Calculated properties

When one impact of a neutral 15 eV Ar atom on clean Si(100)-p(2×2) (buckled dimers) + 10.2 Cl/nm² (along the normal, straight-in line passing 1.55 Å from Cl (z = −0.7 Å) and 1.81 Å from Cl (z = −1.9 Å), z from the top, slab at 0 K, depth convention positive below the host's highest atom) is calculated with r2SCAN molecular dynamics (remark: one trajectory, not a mean), the depth of the projectile (at 1.3 fs) is -2.67 Å, the depth of the projectile (at 8.9 fs) is -2.02 Å, the depth of the projectile (at 16.6 fs) is -1.37 Å, the depth of the projectile (at 24.6 fs) is -0.73 Å, the depth of the projectile (at 29.9 fs) is -0.35 Å and the depth of the projectile (at 33.6 fs) is -0.11 Å.